Crystal & Symmetry & System & Theory & Remark & Result \\
\hline
Co$_2$CuAl$_5$ & Pm & - & LDA & - & density of states within about 0.2 eV of the Fermi level 0.378 states/eV per atom \\
Ga$_2$Se$_2$Te & I4$_1$md & -4.5% biaxial strain in (110), no Poisson relaxation & HSE06 & - & computed smallest direct gap 2.425 eV; energy relative to the unstrained cell 22.39 meV/atom; mean in-plane stress, positive in tension -2.993 GPa \\
BaSrCa$_2$O$_2$Se$_2$ & P3m1 & - & PBEsol & - & mean electron mass 0.33 electron masses \\
SnCdSeTe & Pm & using the SnZnSeTe cell parameters & rVV10 & - & density of states within about 0.2 eV of the Fermi level 0.216 states/eV per atom; mean Fermi velocity 5.119 10⁵ m/s \\
BaMn$_2$P$_2$O & P4/mmm & - & AM05 & - & density of states within about 0.4 eV of the Fermi level 0.673 states/eV per atom; largest spin moment on one atom 2.699 μB \\
pyrochlore Ca$_2$Ta$_2$O$_7$ & - & - & r²SCANh & - & computed smallest direct gap 3.565 eV \\
CaZn$_3$Ga & I4mm & - & PET-OMat-S (machine-learned potential) & - & energy of formation -0.29 eV per atom \\
Mg$_6$SnO$_8$ & Fm-3m & - & PBEsol+D3(BJ) & - & shear modulus (Hill average) 102.9 GPa; Young's modulus (Hill average) 248.7 GPa; elastic constant C11 252.2 GPa; elastic constant C12 86.82 GPa; elastic constant C44 119.2 GPa \\
Pt$_2$CoAl$_3$ & P4/mmm & - & PBEsol+DMFT & - & largest lasting moment of a d shell in the paramagnet 0.245 μB; largest instantaneous moment of a d shell 1.325 μB; mass enhancement of the quasiparticles 1.238 \\
ScAu$_4$ & I4/m & - & r2SCAN & - & volume 17.7 Å³ per atom \\
As$_4$Se$_4$Br$_3$Cl & Cm & - & r²SCAN+D3(BJ) & without LO-TO splitting & top optical phonon 277 cm⁻¹ \\
MgZnSe$_2$ & P-4m2 & - & r2SCAN & - & lattice constant a 4.094 Å; lattice constant c 5.828 Å; density 4.209 g/cm³; mean distance to the nearest neighbour 2.493 Å; shortest distance from Mg to its first shell of neighbours 2.554 Å; longest distance from Mg to its first shell of neighbours 2.554 Å \\